Computed values

At the PET-OMat-S (machine-learned potential) level, Al7P6Sb [R3m, #160] (remark: without LO-TO splitting) shows a highest phonon wavenumber at q = 0 (without LO–TO splitting) of 457 cm-1.